[r2SCAN meta-GGA] Ti5NbFe6 (Immm, no. 71): density of states at the Fermi level = 0.57 per eV per atom
[r2SCAN meta-GGA] Sc2PtZn (P4/mmm, no. 123): density of states at the Fermi level = 0.54 per eV per atom